DFT results

crystal  symmetry  functional  result
BN: monolayer hexagonal BN with 3 Si added, structure 661c2a  -  Ours   (PBEsol)  energy relative to the starting structure -6.67 eV
ZrGa2  I4/mmm  DFT (r2SCAN)  magnetic moment per atom 0.00 μ_B/atom
HfO2: polar orthorhombic HfO2 with 1 O and 2 Ti added, and 2 Hf removed, in charge state −2, structure 900ba2  -  DFT (r2SCAN)  energy relative to the starting structure -0.40 eV
K2ZrO2S  Cmcm, no. 63  DFT (r2SCAN)  E_f -2.43 eV atom⁻¹